First-principles data

Compound & Space group & Functional & Volume [A^3/atom] \\
\hline
AlB$_7$N$_8$ & Cm & PET-OMAD-S+D3(BJ) (machine-learned potential) & 9.5 \\